Calculated properties

Formula & Symmetry & Case & Theory & Remark & Result \\
\hline
CdGeAs$_2$ & I$\bar{4}$2d & temperature: 300, grain: 50 & Boltzmann equation in PET-MAD, on a structure that the potential relaxed and DFT didn't & - & orientationally averaged lattice thermal conductivity κ$_{lat}$ with grain-boundary scattering (d = 50 nm, T = 300 K, ML potential, BTE) 2.58 W/(m K) \\
orthorhombic ZnSnN$_2$ & Pna2$_1$ & gap: G0W0, wavelength: 193, period: 100, width: 30, height: 150 & r2SCAN+rVV10 with the gap of G0W0@r2SCAN, with independent particles & - & 193 nm refractive index (RI) of the film 2.39; 193 nm k value of the film 1.03 \\
MgBe$_3$O$_4$ & P$\bar{4}$3m & - & DD-RSH-CAM & - & calculated energy band gap 9.71 eV \\
Mg$_3$WON$_3$ & Pm$\bar{3}$m & - & DFT-r2SCAN & - & calculated energy band gap 0.00 eV \\
Cu2Be4SiO8 & P42/mcm & - & HSE06, on the structure from r2SCAN+U & - & electronic contribution to the dielectric constant 3.48 \\
BaInO3 & Pm-3m & - & DFT-r2SCAN & - & net magnetization 0.20 μB per atom \\
Mg$_4$RhCu & P4/nbm & - & revTPSS & - & net magnetization 0.00 μB per atom \\
Sc2PdPtBiSb & I212121 & temperature: 300, grain: 50 & Boltzmann equation in r2SCAN & - & direction-averaged lattice contribution to the thermal conductivity at 300 K from Boltzmann transport theory at the r2SCAN level 7.26 W/(m K); worst-direction phonon thermal conductivity k$_{ph}$ at 300 K (Boltzmann transport, r2SCAN) 6.84 W/(m K); lattice thermal conductivity anisotropy ratio κ$_{max}$/κ$_{min}$ at 300 K (BTE, r2SCAN) 1.11; mean phonon Γ/ω at 300 K (r2SCAN BTE) 0.57 %; r2SCAN BTE coherent share of κ$_{lat}$ at 300 K 0.96 %; average lattice thermal conductivity at 300 K for a grain size of 50 nm (r2SCAN) 2.7 W/(m K) \\
Ni$_2$Co$_3$O$_9$ & P$\bar{1}$ & - & DFT-r2SCAN & - & largest local moment 0.87 μ_B; net magnetization 0.10 T; spin polarization ratio at the Fermi energy (absolute value) 100 %; ferromagnetic stabilization energy relative to the lowest competing magnetic order -21 meV per magnetic atom \\
Mg4CdS5 & P3m1 & - & DFT-r2SCAN & - & crystal density 2.65 g cm⁻³; signed distance to the hull of all other phases (positive above) 21 meV per atom; cohesive energy per atom 3.75 eV/atom \\
Os$_2$TaAl & Fm$\bar{3}$m & - & DFT-r2SCAN & - & formation enthalpy -0.65 eV/atom \\
MgCoCrS4 & Imma & (001) surface & DFT-r2SCAN & may be polar & surface energy per unit area 0.81 J/m2 \\